With GW (G₀W₀@r²SCAN), we obtain for CaTl₂I₄ (C2/m) (under uniaxial strain of -3.6% in the [010] direction, other dimensions fixed) a calculated electronic band gap of 3.7 eV.
Calculations on W3Mo (Pmm2) with hybrid DFT (HSE06) yield a formation energy from the elements of 0.1 eV/atom.
Calculations on TeSe₂ (C2) with PET-MAD-S 1.6+D3(BJ) (machine-learned potential) (remark: doubtful: it relaxed to a cell whose proportions differ from the given one's by over 8%) yield a formation energy from the elements of 0.0 eV/atom.
As measured, ZnGeN2 (Pna21) has a band gap of 3.4 eV (vapor-liquid-solid grown, photoluminescence). With hybrid DFT (HSE06), we obtain for chalcopyrite ZnGeN₂ (+1% biaxial strain parallel to (001), zero out-of-plane strain) a calculated electronic band gap of 2.9 eV.